{"formula": "Ge(111):Cl (one Cl atop each top-layer Ge atom) at an added Cl coverage of 1.6 per nm²", "case": "A = 1.25 nm² per surface cell", "xc": "r2SCAN+rVV10", "remark": "a rebuilt layer, which a real surface needn't reach; from a provisional projection", "mean Cl-Ge ICOHP (added Cl bonded to 1 Ge) [eV]": -6.05, "mean Cl-Ge bond order ICOBI (added Cl bonded to 1 Ge)": 0.81}